DFT results

LaOSe (P21/c) | DFT-r2SCAN | net magnetic moment μ: 0.00 μB/atom
MnNiAl2 (P4/mmm) | DFT-r2SCAN | modulus of elasticity in shear: 84 GPa | E-modulus: 202 GPa
NOF (Pnma, orthorhombic) | DFT-HSE06 | computed energy band gap: 4.67 eV
Si3As (C2/m) | r2SCAN0 | computed energy band gap: 1.64 eV